Calculated properties

SiO$_{2}$(amorphous)/HfO$_{2}$(largely crystalline) with a layer of 75% Tb–25% Y mixed oxide / DFT (r2SCAN) (remark: a learned potential made the glass) / Vth change -0.450 V / thickness gain 2.574 Å / energy per cation relative to the crystalline oxide -0.132 eV